With r²SCAN+D3(BJ), we obtain for La3Zn2Ga(100) surface [Cmmm] (5.2 Å thick film) an electronic density of states near the Fermi level (within about 0.2 eV) of 0.923 states/eV per atom.
Calculations on SrY3In2(110) surface [Pmc21] (9.3 Å thick film) with r2SCAN yield an electronic density of states near the Fermi level (within about 0.2 eV) of 0.859 states/eV per atom.
With HSE06, we obtain for the In_Al defect in YAP (yttrium orthoaluminate) (x_In = 12.5%) a calculated largest energy gap near the Fermi level of 7.293 eV and a calculated gap between the highest occupied and lowest unoccupied levels of 7.293 eV.
Calculations on CuPtF6(10-10) surface [R-3] (5.8 Å thick film) with LDA yield a magnetic moment per atom of 0.12 μB per atom.
With HSE12, we obtain for Cl substituting for O in K2SO3 [P-3m1] (1 in 18) a calculated gap between the highest occupied and lowest unoccupied levels of 3.087 eV, a total spin magnetic moment of the cell of 1 Bohr magnetons and a maximum local spin moment of 0.189 Bohr magnetons.
Calculations on ThCrS3(001) surface [Pnma] (5.8 Å thick film) with rVV10+SOC (remark: not the ground state) yield a work function of 4.64 eV.
With N12-SX, we obtain for the (010) surface of CsHSe [P21/m] (11.1 Å film) an IP of 4.77 eV.
With r2SCAN, we obtain for Ta substituting for Ti in gamma-TiCu [P4/nmm] (1 in 16) an electronic density of states near the Fermi level (within about 0.4 eV) of 0.542 states/eV per atom.
Calculations on LaAuZn2Ge(100) surface [I4mm] (6.3 Å thick film) with AM05 (remark: doubtful: the cell's symmetry or starting geometry may have kept it from a lower structure) yield a work function of 3.45 eV.
Calculations on a neutral Mg vacancy (site 4 of 4) in Mg3Y2 [P4/mmm] (40-atom cell, Y-rich) with SevenNet-l3i5 (machine-learned potential) yield an E_f of 0.75 eV.
With r2SCAN, we obtain for Rb4SeTe(11-20) surface [R-3m] (8.7 Å thick film) a calculated smallest direct gap of 1.935 eV.
With r²SCAN+D3(BJ), we obtain for a freestanding sheet of TaPtSe3Te [Cm] (1 monolayer) a ΔHf of -0.42 eV atom⁻¹.